Ga2Se5 in C2/m was studied in r2SCAN+rVV10, where its elastic tensor component C11 equals 30.1 GPa, its elastic tensor component C12 equals 8.2 GPa, its elastic tensor component C13 equals 9.8 GPa, its elastic tensor component C22 equals 101 GPa, its elastic tensor component C23 equals 18.0 GPa and its elastic tensor component C33 equals 40.5 GPa.
Within DFT-r2SCAN, LaZn2PN4 in I-42m is found to have a magnitude of e²qQ/h at the N site of 1.95 MHz and a highest NQR transition frequency for N of 1.61 MHz.